Calculated properties

We ran GGA-PBEsol on the (10-11) surface of LaBiO3 (R-3) (10.2 Å film) and found that its VBM depth below vacuum is 5.51 eV.

We ran rev-vdW-DF2 on a sheet of HfSSe (C2/c) (1 layer) and found that its VBM depth below vacuum is 6.02 eV.

We ran LDA on the (110) surface of SnGe2Se2Te (Cmc21) (5.7 Å film) and found that its VBM depth below vacuum is 4.72 eV.

We ran HISS on ordered Ge$_{0.75}$Si$_{0.25}$(1 1 0) surface (I$\bar{4}$2d) (4.0 Å slab, dangling bonds saturated with H) and found that its VBM depth below vacuum is 5.57 eV.

We ran GGA-PBEsol on Rb$_{5}$H$_{3}$Cl$_{2}$(1 0 0) surface (C2/m) (6.2 Å thin film) and found that its VBM depth below vacuum is 3.44 eV.

We ran GGA-PBEsol on AcOH(1 1 0) surface (F$\bar{4}$3m) (6.2 Å thin film) and found that its VBM depth below vacuum is 3.92 eV.

We ran r2SCAN+rVV10 on the (010) surface of MgPb3S3Se (Cm) (8.2 Å film) and found that its VBM depth below vacuum is 4.93 eV.

When Al$_{2}$BaS$_{4}$(1 0 0) surface (P4/nbm) (15.3 Å thin film) is calculated with r²SCAN, the VBM depth below vacuum is 6.46 eV.

We ran HSE on the (010) surface of Ag4SiSe4 (Cm) (17.6 Å film) and found that its VBM depth below vacuum is 5.94 eV.

We ran r²SCAN on A-La$_{2}$O$_{3}$(10$\bar{1}$1) surface (11.8 Å thin film) and found that its VBM depth below vacuum is 2.22 eV.

We ran r2SCAN+rVV10 on CuMgP(10$\bar{1}$0) surface (P6$_{3}$mc) (6.8 Å thin film) and found that its VBM depth below vacuum is 4.55 eV.

We ran r²SCAN on ZrCaP$_{2}$(11$\bar{2}$0) surface (R3m) (9.4 Å thin film) and found that its VBM depth below vacuum is 3.95 eV.